Simulation summary

crystal & case & functional & H-N distance of the bond formed in the reaction, in the product geometry [Å] \\
\hline
clean (100)-oriented TiN surface & reaction Hacac → acac* + H* (by O-H scission, with the H going to the surface's N; Hacac = acetylacetone (enol)), A = 1.16 nm² per cell & r2SCAN+rVV10 & 1.03 \\